Compound, Space group, Case, Theory, Result
Mg1 O2, "Pa3̄, no. 205", point defect As_O, "the study of a defect (r2SCAN, along one configuration coordinate)", full width at half maximum of the defect emission at 300 K 1.04 eV; Huang-Rhys factor of the defect 102.4
Ga1 Ge3 La2 Ni4 (112), "P4̄m2, no. 115", -, the study of adsorption in HSE06+D4 (starting from r2SCAN's structures), adsorption energy ΔE_H calculated with HSE06+D4 -0.57 eV; E_ads of CO (HSE06+D4) -1.72 eV; HSE06-D4 adsorption energy of H relative to that of CO 1.15 eV
In2 Mg1 N4 Si1, "I4̄2m, no. 121", -, r2SCAN meta-GGA, calculated density 5.43 g/cm^3; ΔE vs. competing phases 61 meV/atom; cohesive energy Ec 4.46 eV per atom
Ba2Pd3In5, Ibam, interstitial H, r2SCAN meta-GGA, Eb of one added H atom 0.10 eV; relaxation volume of one H interstitial 2.5 Å³; change in total magnetization of the cell upon insertion of one H atom 0.00 μB